At the HSE06@PBE level, Mg3P2 (space group Pn-3m) (+1.5% biaxial strain in the (111) plane) shows a theoretical minimum direct energy gap of 1.774 eV. In experiments on unstrained Mg3P2 (Ia-3), the band gap is 1.6 eV (approximate value).
According to PET-MAD-S 1.6 (machine-learned potential), rhombohedral ordered Sc0.5Al0.5N (space group #166) (remark: without LO-TO splitting) has a highest phonon wavenumber at q = 0 (without LO–TO splitting) of 771 cm⁻¹.
According to DFT-PBEsol, κ-AlCo3C (space group #221) has a GH of 127.2 GPa, a modulus of elasticity (Hill average) of 327.4 GPa, a C11 of 503.8 GPa, a C12 of 133.1 GPa, a C44 of 98.44 GPa and a polycrystalline Poisson's ratio ν (Hill average) of 0.287.
At the DFT (LDA) level, rhombohedral Ta8C5 (space group #166) shows a near-Fermi-level density of states (DOS, window half-width ≈ 0.4 eV) of 0.431 states/eV per atom.